First-principles data

DFT-r2SCAN gives the 193Ir Mössbauer resonance in Y2IrInC (space group P4/mmm, tetragonal) an isomer shift against Ir metal (Ir) of 0.87 mm/s.
DFT-HSE06 gives FrCuPaS3 (space group Cmcm, orthorhombic) a calculated least direct gap of 2.26 eV.